Relaxed structures from a DFT study of SiH2I2 adsorbed on Si-terminated CoSi2(111) precovered with 6.3 I per nm²

They can include metastable forms and reference structures, such as a clean host or a free molecule. Learned potentials proposed many of the starting structures, and made any amorphous part.

A slab (Co36H2I9Si73), relaxed in rev-vdW-DF2 with the first 54 atoms held:
120
Lattice="11.3475 0 0 -5.6737 9.8272 0 0 0 30" pbc="T T F"
Si 0 2.184 6
Si 3.783 2.184 6
Si 7.565 2.184 6
Si -1.891 5.46 6
Si 1.891 5.46 6
Si 5.674 5.46 6
Si -3.782 8.735 6
Si 0 8.735 6
Si 3.783 8.735 6
Co 1.891 1.092 6.772
Co 5.674 1.092 6.772
Co 9.456 1.092 6.772
Co 0 4.368 6.772
Co 3.783 4.368 6.772
Co 7.565 4.368 6.772
Co -1.891 7.643 6.772
Co 1.891 7.643 6.772
Co 5.674 7.643 6.772
Si 0 0 7.544
Si 3.783 0 7.544
Si 7.565 0 7.544
Si -1.891 3.276 7.544
Si 1.891 3.276 7.544
Si 5.674 3.276 7.544
Si -3.783 6.552 7.544
Si 0 6.552 7.544
Si 3.783 6.552 7.544
Si 1.891 1.092 9.088
Si 5.674 1.092 9.088
Si 9.456 1.092 9.088
Si 0 4.368 9.088
Si 3.783 4.368 9.088
Si 7.565 4.368 9.088
Si -1.891 7.643 9.088
Si 1.891 7.643 9.088
Si 5.674 7.643 9.088
Co 0 0 9.861
Co 3.783 0 9.861
Co 7.565 0 9.861
Co -1.891 3.276 9.861
Co 1.891 3.276 9.861
Co 5.674 3.276 9.861
Co -3.783 6.552 9.861
Co 0 6.552 9.861
Co 3.783 6.552 9.861
Si 0 2.184 10.633
Si 3.783 2.184 10.633
Si 7.565 2.184 10.633
Si -1.891 5.46 10.633
Si 1.891 5.46 10.633
Si 5.674 5.46 10.633
Si -3.782 8.735 10.633
Si 0 8.735 10.633
Si 3.783 8.735 10.633
Si 0 0.008 12.176
Si 7.548 0.012 12.173
Si -1.893 3.282 12.178
Si 1.88 3.276 12.176
Si 5.669 3.261 12.17
Si -3.775 6.557 12.171
Si -0.023 6.559 12.172
Si 3.776 6.558 12.172
Si -1.891 9.819 12.165
Co 3.773 2.164 12.946
Co 5.681 5.45 12.915
Co 1.872 5.471 12.939
Co 3.768 8.749 12.942
Co -0.002 2.187 12.982
Co 7.561 2.191 12.987
Co -1.902 5.464 12.993
Co -3.773 8.741 12.959
Co -0.011 8.737 12.987
Si 3.772 4.367 13.644
Si 1.88 1.088 13.724
Si 5.666 1.098 13.717
Si 9.451 1.1 13.725
Si -0.009 4.374 13.726
Si 7.554 4.373 13.728
Si -1.902 7.645 13.74
Si 1.883 7.65 13.702
Si 5.666 7.641 13.655
Si 3.743 2.177 15.205
Si 1.889 5.49 15.206
Si 5.651 5.454 15.169
Si -3.819 8.729 15.223
Si 3.757 8.731 15.206
Si 0.003 2.189 15.259
Si 7.522 2.208 15.258
Si -1.949 5.472 15.266
Si -0.039 8.738 15.254
Co 3.753 4.381 15.949
Co 5.635 7.637 15.963
Co 1.884 1.1 16.117
Co 5.67 1.126 16.089
Co 9.473 1.122 16.079
Co 0.018 4.403 16.084
Co 7.544 4.395 16.123
Co -1.903 7.657 16.143
Co 1.904 7.676 16.064
Si 7.558 0.02 16.522
Si 0.008 6.571 16.549
Si 3.766 0.016 16.561
Si -1.904 3.3 16.558
Si 1.954 3.331 16.577
Si 5.571 3.326 16.579
Si 3.839 6.521 16.606
Si 7.453 6.594 16.622
Si 5.643 9.75 16.594
I 8.853 0.686 18.668
I 1.279 0.76 18.731
I 5.036 0.823 18.689
I -0.59 4.016 18.695
I 6.783 4.184 18.703
I 1.488 7.154 18.675
I -2.514 7.321 18.738
I 3.217 3.839 20.834
I 5.177 7.415 20.837
Si 3.531 5.992 21.977
H 2.226 6.708 21.98
H 4.01 5.727 23.358

A slab (Co36H2I9Si73), relaxed in rev-vdW-DF2 with the first 54 atoms held:
120
Lattice="11.3475 0 0 -5.6737 9.8272 0 0 0 30" pbc="T T F"
Si 0 2.184 6
Si 3.783 2.184 6
Si 7.565 2.184 6
Si -1.891 5.46 6
Si 1.891 5.46 6
Si 5.674 5.46 6
Si -3.782 8.735 6
Si 0 8.735 6
Si 3.783 8.735 6
Co 1.891 1.092 6.772
Co 5.674 1.092 6.772
Co 9.456 1.092 6.772
Co 0 4.368 6.772
Co 3.783 4.368 6.772
Co 7.565 4.368 6.772
Co -1.891 7.643 6.772
Co 1.891 7.643 6.772
Co 5.674 7.643 6.772
Si 0 0 7.544
Si 3.783 0 7.544
Si 7.565 0 7.544
Si -1.891 3.276 7.544
Si 1.891 3.276 7.544
Si 5.674 3.276 7.544
Si -3.783 6.552 7.544
Si 0 6.552 7.544
Si 3.783 6.552 7.544
Si 1.891 1.092 9.088
Si 5.674 1.092 9.088
Si 9.456 1.092 9.088
Si 0 4.368 9.088
Si 3.783 4.368 9.088
Si 7.565 4.368 9.088
Si -1.891 7.643 9.088
Si 1.891 7.643 9.088
Si 5.674 7.643 9.088
Co 0 0 9.861
Co 3.783 0 9.861
Co 7.565 0 9.861
Co -1.891 3.276 9.861
Co 1.891 3.276 9.861
Co 5.674 3.276 9.861
Co -3.783 6.552 9.861
Co 0 6.552 9.861
Co 3.783 6.552 9.861
Si 0 2.184 10.633
Si 3.783 2.184 10.633
Si 7.565 2.184 10.633
Si -1.891 5.46 10.633
Si 1.891 5.46 10.633
Si 5.674 5.46 10.633
Si -3.782 8.735 10.633
Si 0 8.735 10.633
Si 3.783 8.735 10.633
Si 3.775 0.006 12.172
Si 7.571 0.005 12.17
Si 11.325 0.007 12.172
Si 1.874 3.288 12.173
Si 5.672 3.284 12.176
Si 9.456 3.268 12.165
Si -0.004 6.537 12.17
Si 3.78 6.558 12.177
Si 7.553 6.552 12.176
Co 3.766 2.198 12.943
Co -1.901 5.442 12.946
Co -3.802 8.746 12.941
Co 0.007 8.725 12.916
Co -0.012 2.185 12.987
Co 7.574 2.19 12.956
Co 1.888 5.466 12.986
Co 5.671 5.463 12.982
Co 3.771 8.74 12.993
Si -1.902 7.642 13.649
Si 1.882 1.098 13.704
Si 5.666 1.089 13.653
Si 9.444 1.094 13.739
Si -0.008 4.374 13.716
Si 3.776 4.375 13.726
Si 7.554 4.364 13.722
Si 1.88 7.648 13.727
Si 5.664 7.65 13.726
Si 3.755 2.18 15.207
Si 7.527 2.178 15.22
Si -1.929 5.454 15.204
Si -0.024 8.731 15.171
Si -3.786 8.767 15.209
Si -0.04 2.186 15.253
Si 1.85 5.482 15.256
Si 5.675 5.462 15.258
Si 3.723 8.748 15.265
Co 5.634 1.087 15.958
Co -1.921 7.657 15.96
Co 1.902 1.123 16.069
Co 9.44 1.106 16.139
Co -0.003 4.401 16.086
Co 3.799 4.395 16.084
Co 7.559 4.376 16.111
Co 1.872 7.67 16.122
Co 5.69 7.677 16.083
Si 0.001 0.02 16.547
Si 1.883 3.296 16.526
Si 7.45 0.042 16.621
Si 5.645 3.199 16.598
Si 9.441 3.292 16.559
Si -3.723 6.603 16.572
Si -0.099 6.601 16.578
Si 3.771 6.573 16.554
Si -1.834 9.802 16.604
I 1.433 0.63 18.678
I 8.81 0.78 18.734
I 3.186 3.945 18.675
I -0.654 4.128 18.68
I 6.958 4.052 18.724
I 5.083 7.301 18.7
I 1.146 7.433 18.705
H -2.151 7.628 19.334
Si -2.173 8.079 20.753
I 4.742 0.371 20.962
H -3.551 8.301 21.266
I -1.15 6.322 22.148

A slab (Co36H2I9Si73), relaxed in rev-vdW-DF2 with the first 54 atoms held:
120
Lattice="11.3475 0 0 -5.6737 9.8272 0 0 0 30" pbc="T T F"
Si 0 2.184 6
Si 3.783 2.184 6
Si 7.565 2.184 6
Si -1.891 5.46 6
Si 1.891 5.46 6
Si 5.674 5.46 6
Si -3.782 8.735 6
Si 0 8.735 6
Si 3.783 8.735 6
Co 1.891 1.092 6.772
Co 5.674 1.092 6.772
Co 9.456 1.092 6.772
Co 0 4.368 6.772
Co 3.783 4.368 6.772
Co 7.565 4.368 6.772
Co -1.891 7.643 6.772
Co 1.891 7.643 6.772
Co 5.674 7.643 6.772
Si 0 0 7.544
Si 3.783 0 7.544
Si 7.565 0 7.544
Si -1.891 3.276 7.544
Si 1.891 3.276 7.544
Si 5.674 3.276 7.544
Si -3.783 6.552 7.544
Si 0 6.552 7.544
Si 3.783 6.552 7.544
Si 1.891 1.092 9.088
Si 5.674 1.092 9.088
Si 9.456 1.092 9.088
Si 0 4.368 9.088
Si 3.783 4.368 9.088
Si 7.565 4.368 9.088
Si -1.891 7.643 9.088
Si 1.891 7.643 9.088
Si 5.674 7.643 9.088
Co 0 0 9.861
Co 3.783 0 9.861
Co 7.565 0 9.861
Co -1.891 3.276 9.861
Co 1.891 3.276 9.861
Co 5.674 3.276 9.861
Co -3.783 6.552 9.861
Co 0 6.552 9.861
Co 3.783 6.552 9.861
Si 0 2.184 10.633
Si 3.783 2.184 10.633
Si 7.565 2.184 10.633
Si -1.891 5.46 10.633
Si 1.891 5.46 10.633
Si 5.674 5.46 10.633
Si -3.782 8.735 10.633
Si 0 8.735 10.633
Si 3.783 8.735 10.633
Si 0.009 0.009 12.173
Si 3.761 0.009 12.169
Si 7.563 0.003 12.172
Si -1.883 3.292 12.172
Si 1.876 3.279 12.164
Si 5.67 3.286 12.176
Si -0.009 6.543 12.169
Si 3.782 6.549 12.176
Si 7.56 6.551 12.177
Co 3.763 2.199 12.948
Co 7.576 2.195 12.938
Co -0.023 8.732 12.918
Co 3.794 8.742 12.942
Co 0 2.192 12.985
Co 1.884 5.449 12.955
Co -1.892 5.467 12.991
Co 5.668 5.46 12.983
Co -3.785 8.735 12.989
Si 5.669 1.102 13.649
Si 1.887 1.095 13.719
Si 9.453 1.096 13.7
Si -0.004 4.375 13.734
Si 3.773 4.379 13.724
Si 7.561 4.372 13.724
Si -1.897 7.649 13.728
Si 5.668 7.644 13.726
Si 1.884 7.652 13.653
Si -0.006 2.214 15.25
Si 3.765 2.219 15.207
Si 7.56 2.171 15.204
Si 1.873 5.494 15.219
Si -0.027 8.758 15.172
Si 3.76 8.76 15.205
Si -1.884 5.505 15.261
Si 5.644 5.455 15.26
Si -3.773 8.76 15.26
Co 5.667 1.111 15.959
Co 1.873 7.681 15.959
Co 1.89 1.076 16.095
Co 9.447 1.067 16.064
Co 7.552 4.335 16.083
Co -0.013 4.371 16.134
Co 3.758 4.368 16.115
Co -1.894 7.646 16.123
Co 5.654 7.616 16.085
Si 9.439 3.263 16.533
Si 5.661 9.824 16.527
Si 3.845 0.061 16.587
Si 5.654 3.196 16.581
Si 1.879 3.28 16.562
Si 7.555 6.549 16.555
Si 0.059 6.626 16.614
Si 3.696 6.614 16.595
Si 1.808 9.796 16.596
I 9.244 1.713 18.675
I 1.971 1.778 18.692
I 7.517 5.044 18.694
I 0.005 5.064 18.715
I 3.761 5.064 18.724
I -1.725 8.387 18.709
I 5.571 8.37 18.683
H 1.606 8.742 19.342
Si 1.592 9.147 20.776
I 5.843 1.311 21.049
H 2.947 9.474 21.295
I 0.733 7.259 22.105

A slab (Co36H2I9Si73), relaxed in rev-vdW-DF2 with the first 54 atoms held:
120
Lattice="11.3475 0 0 -5.6737 9.8272 0 0 0 30" pbc="T T F"
Si 0 2.184 6
Si 3.783 2.184 6
Si 7.565 2.184 6
Si -1.891 5.46 6
Si 1.891 5.46 6
Si 5.674 5.46 6
Si -3.782 8.735 6
Si 0 8.735 6
Si 3.783 8.735 6
Co 1.891 1.092 6.772
Co 5.674 1.092 6.772
Co 9.456 1.092 6.772
Co 0 4.368 6.772
Co 3.783 4.368 6.772
Co 7.565 4.368 6.772
Co -1.891 7.643 6.772
Co 1.891 7.643 6.772
Co 5.674 7.643 6.772
Si 0 0 7.544
Si 3.783 0 7.544
Si 7.565 0 7.544
Si -1.891 3.276 7.544
Si 1.891 3.276 7.544
Si 5.674 3.276 7.544
Si -3.783 6.552 7.544
Si 0 6.552 7.544
Si 3.783 6.552 7.544
Si 1.891 1.092 9.088
Si 5.674 1.092 9.088
Si 9.456 1.092 9.088
Si 0 4.368 9.088
Si 3.783 4.368 9.088
Si 7.565 4.368 9.088
Si -1.891 7.643 9.088
Si 1.891 7.643 9.088
Si 5.674 7.643 9.088
Co 0 0 9.861
Co 3.783 0 9.861
Co 7.565 0 9.861
Co -1.891 3.276 9.861
Co 1.891 3.276 9.861
Co 5.674 3.276 9.861
Co -3.783 6.552 9.861
Co 0 6.552 9.861
Co 3.783 6.552 9.861
Si 0 2.184 10.633
Si 3.783 2.184 10.633
Si 7.565 2.184 10.633
Si -1.891 5.46 10.633
Si 1.891 5.46 10.633
Si 5.674 5.46 10.633
Si -3.782 8.735 10.633
Si 0 8.735 10.633
Si 3.783 8.735 10.633
Si 7.55 0.004 12.177
Si 11.337 0 12.173
Si 1.895 3.291 12.17
Si 5.672 3.291 12.166
Si 9.44 3.29 12.171
Si 3.77 6.54 12.173
Si 7.561 6.537 12.173
Si -0.013 6.557 12.177
Si -1.895 9.825 12.177
Co -0.003 2.204 12.918
Co 3.793 2.195 12.941
Co -3.791 8.72 12.938
Co 3.77 8.722 12.94
Co 7.549 2.198 12.956
Co -1.897 5.457 12.994
Co 1.877 5.462 12.988
Co 5.669 5.459 12.986
Co -0.012 8.74 12.981
Si 1.887 1.093 13.643
Si 5.67 1.098 13.719
Si 9.451 1.096 13.654
Si -0.01 4.37 13.73
Si 3.77 4.371 13.717
Si 7.556 4.372 13.74
Si -1.904 7.646 13.727
Si 1.876 7.649 13.723
Si 5.661 7.647 13.702
Si -0.007 2.197 15.172
Si 3.783 2.185 15.201
Si 7.566 2.189 15.221
Si -3.829 8.747 15.205
Si 3.779 8.747 15.206
Si -1.895 5.433 15.268
Si 1.871 5.441 15.26
Si 5.668 5.459 15.253
Si -0.026 8.764 15.257
Co 1.873 1.091 15.948
Co 9.456 1.094 15.962
Co 5.645 1.119 16.1
Co -0.034 4.364 16.128
Co 3.732 4.38 16.091
Co 7.534 4.386 16.142
Co -1.95 7.672 16.088
Co 1.837 7.676 16.077
Co 5.619 7.671 16.067
Si 3.749 6.57 16.523
Si 7.619 0.045 16.591
Si -0.024 0.097 16.6
Si 3.684 0.058 16.567
Si 1.877 3.193 16.578
Si 9.449 3.19 16.625
Si 5.644 3.288 16.554
Si -0.034 6.559 16.554
Si 7.52 6.584 16.552
I 6.208 0.764 18.694
I 0.53 3.805 18.723
I 4.311 3.979 18.692
I 8.116 4.013 18.726
I -1.315 7.325 18.699
I 2.52 7.361 18.673
I 6.283 7.608 18.686
I 10.047 0.871 20.814
H 1.621 9.184 21.622
Si 8.108 0.435 22.245
I 6.68 2.426 22.473
H 8.576 0.054 23.602

A slab (Co36I7Si72), relaxed in rev-vdW-DF2 with the first 54 atoms held:
115
Lattice="11.3475 0 0 -5.6737 9.8272 0 0 0 30" pbc="T T F"
Si 0 2.184 6
Si 3.783 2.184 6
Si 7.565 2.184 6
Si -1.891 5.46 6
Si 1.891 5.46 6
Si 5.674 5.46 6
Si -3.782 8.735 6
Si 0 8.735 6
Si 3.783 8.735 6
Co 1.891 1.092 6.772
Co 5.674 1.092 6.772
Co 9.456 1.092 6.772
Co 0 4.368 6.772
Co 3.783 4.368 6.772
Co 7.565 4.368 6.772
Co -1.891 7.643 6.772
Co 1.891 7.643 6.772
Co 5.674 7.643 6.772
Si 0 0 7.544
Si 3.783 0 7.544
Si 7.565 0 7.544
Si -1.891 3.276 7.544
Si 1.891 3.276 7.544
Si 5.674 3.276 7.544
Si -3.783 6.552 7.544
Si 0 6.552 7.544
Si 3.783 6.552 7.544
Si 1.891 1.092 9.088
Si 5.674 1.092 9.088
Si 9.456 1.092 9.088
Si 0 4.368 9.088
Si 3.783 4.368 9.088
Si 7.565 4.368 9.088
Si -1.891 7.643 9.088
Si 1.891 7.643 9.088
Si 5.674 7.643 9.088
Co 0 0 9.861
Co 3.783 0 9.861
Co 7.565 0 9.861
Co -1.891 3.276 9.861
Co 1.891 3.276 9.861
Co 5.674 3.276 9.861
Co -3.783 6.552 9.861
Co 0 6.552 9.861
Co 3.783 6.552 9.861
Si 0 2.184 10.633
Si 3.783 2.184 10.633
Si 7.565 2.184 10.633
Si -1.891 5.46 10.633
Si 1.891 5.46 10.633
Si 5.674 5.46 10.633
Si -3.782 8.735 10.633
Si 0 8.735 10.633
Si 3.783 8.735 10.633
Si 0.01 0.008 12.174
Si 3.762 0.008 12.168
Si 7.564 0.003 12.172
Si -1.882 3.294 12.173
Si 1.874 3.279 12.165
Si 5.671 3.286 12.175
Si -0.008 6.542 12.169
Si 3.781 6.548 12.177
Si 7.562 6.551 12.177
Co 3.762 2.199 12.944
Co 7.577 2.196 12.936
Co -0.022 8.731 12.918
Co 3.794 8.742 12.941
Co 0 2.192 12.987
Co 1.882 5.448 12.957
Co -1.89 5.469 12.995
Co 5.67 5.459 12.982
Co -3.782 8.733 12.99
Si 5.67 1.102 13.643
Si 1.888 1.095 13.718
Si 9.453 1.095 13.7
Si -0.005 4.374 13.739
Si 3.773 4.379 13.721
Si 7.562 4.372 13.726
Si -1.895 7.65 13.732
Si 5.669 7.643 13.724
Si 1.885 7.651 13.655
Si 3.765 2.22 15.203
Si 7.563 2.172 15.202
Si 1.871 5.494 15.221
Si -0.025 8.758 15.171
Si 3.759 8.759 15.205
Si -0.01 2.213 15.254
Si -1.882 5.505 15.268
Si 5.646 5.456 15.258
Si -3.771 8.76 15.262
Co 5.668 1.113 15.946
Co 1.873 7.68 15.963
Co 1.891 1.077 16.092
Co 9.444 1.066 16.063
Co 7.554 4.337 16.086
Co -0.016 4.368 16.144
Co 3.758 4.367 16.106
Co 5.655 7.615 16.079
Co -1.887 7.652 16.133
Si 9.435 3.255 16.549
Si 5.659 9.824 16.524
Si 3.847 0.066 16.583
Si 5.656 3.196 16.574
Si 1.88 3.28 16.558
Si 0.062 6.624 16.624
Si 3.699 6.613 16.594
Si 7.56 6.554 16.557
Si 1.803 9.794 16.601
I 9.147 1.658 18.683
I 1.945 1.777 18.689
I 3.777 5.048 18.71
I 0.004 5.057 18.733
I 7.534 5.061 18.696
I -1.663 8.426 18.726
I 5.588 8.369 18.672
